DFT results

optB86b-vdW run on NiFe, (110) surface slab, thickness ≈ 9 Å, indexed as {100} in the underlying cubic cell, Mn substituted for the outermost Fe finished: density of states within about 0.2 eV of the Fermi energy = 0.908 states/eV per atom, spin polarization around the Fermi energy = -46.73 %, maximum site-projected spin moment = 3.783 μB